DFT results

4H-carborundum, Mg-C pair (MgSi–CSi), lowest-energy configuration for each charge state by DFT-HSE06 (remark: the spin is unsure; not checked against measurements) → lowest principal elastic dipole moment at charge 0 (positive sign: defect expands the lattice) -3.4 eV, intermediate principal elastic dipole component, charge 0 (sign convention: positive = expansive) -0.5 eV, P_1 in the 0 charge state (elastic dipole principal values ordered P_1 ≥ P_2 ≥ P_3, positive for dilatation of the crystal) 15.9 eV
cubic yttrium(III) oxide (Ia-3, #206), Si-Al pair (SiY–AlY), lowest-energy configuration for each charge state by DFT-r2SCAN (remark: not checked against measurements) → minimum eigenvalue of the elastic dipole tensor P(q = -1), electron chemical potential at the VBM (positive for a defect that expands the host) -12.0 eV, elastic dipole tensor, middle principal component, q = -1, E_F at VBM, positive if the defect expands the lattice -6.9 eV, elastic dipole tensor, max. principal value (q = -1, E_F at VBM, > 0 for expansion) -5.1 eV
beta-Ga2O3 (C2/m), Be on Ga's site next to Ti on Ga's site, in its lowest form at each charge by DD-r2SCAN (remark: not checked against measurements) → lowest principal elastic dipole moment at charge 0 (positive sign: defect expands the lattice) -9.5 eV, intermediate principal elastic dipole component, charge 0 (sign convention: positive = expansive) -7.4 eV, P_1 in the 0 charge state (elastic dipole principal values ordered P_1 ≥ P_2 ≥ P_3, positive for dilatation of the crystal) -6.0 eV
β-trisilicon tetranitride, Si-Al pair (SiN–AlSi), lowest-energy configuration for each charge state by DD-r2SCAN (remark: not checked against measurements) → minimum eigenvalue of the elastic dipole tensor P(q = +2), electron chemical potential at the VBM (positive for a defect that expands the host) 1.5 eV, elastic dipole tensor, middle principal component, q = +2, E_F at VBM, positive if the defect expands the lattice 9.3 eV, elastic dipole tensor, max. principal value (q = +2, E_F at VBM, > 0 for expansion) 35.3 eV
zinc-blende ZnS (F-43m), interstitial Br, in the lowest form on its migration path by DFT-r2SCAN (remark: not checked against measurements) → minimum eigenvalue of the elastic dipole tensor P(q = +1), electron chemical potential at the VBM (positive for a defect that expands the host) 12.6 eV, elastic dipole tensor, middle principal component, q = +1, E_F at VBM, positive if the defect expands the lattice 15.7 eV, elastic dipole tensor, max. principal value (q = +1, E_F at VBM, > 0 for expansion) 23.4 eV
c-boron nitride, Si-C pair (SiB–CN), lowest-energy configuration for each charge state by DFT-HSE06 (remark: not checked against measurements) → minimum eigenvalue of the elastic dipole tensor P(q = +1), electron chemical potential at the VBM (positive for a defect that expands the host) 16.0 eV, elastic dipole tensor, middle principal component, q = +1, E_F at VBM, positive if the defect expands the lattice 23.5 eV, elastic dipole tensor, max. principal value (q = +1, E_F at VBM, > 0 for expansion) 23.5 eV
magnesia (Fm-3m, #225), Sc-N pair (ScMg–NO), lowest-energy configuration for each charge state by DD-r2SCAN (remark: not checked against measurements) → lowest principal elastic dipole moment at charge 0 (positive sign: defect expands the lattice) 7.9 eV, intermediate principal elastic dipole component, charge 0 (sign convention: positive = expansive) 7.9 eV, P_1 in the 0 charge state (elastic dipole principal values ordered P_1 ≥ P_2 ≥ P_3, positive for dilatation of the crystal) 8.4 eV
α-aluminium oxide, Si-Cl pair (SiAl–ClO), lowest-energy configuration for each charge state by DD-r2SCAN (remark: the pair may not be bound; not checked against measurements) → minimum eigenvalue of the elastic dipole tensor P(q = +2), electron chemical potential at the VBM (positive for a defect that expands the host) 7.9 eV, elastic dipole tensor, middle principal component, q = +2, E_F at VBM, positive if the defect expands the lattice 11.2 eV, elastic dipole tensor, max. principal value (q = +2, E_F at VBM, > 0 for expansion) 32.1 eV